Computed values

Li2CoGeO4 [Pc]; r2SCAN+U; calculated band gap: 3.13 eV
zeta-Fe2N-type W2C; DFT-PBEsol; calculated band gap: 0.00 eV [experiment: band gap = 0 eV (orthorhombic, metallic, no gap)]
LuYO2(O2) [P3m1]; hybrid DFT (HSE06); calculated band gap: 4.88 eV
Ca3GaAs3 [Pnma]; r2SCANh; calculated band gap: 1.18 eV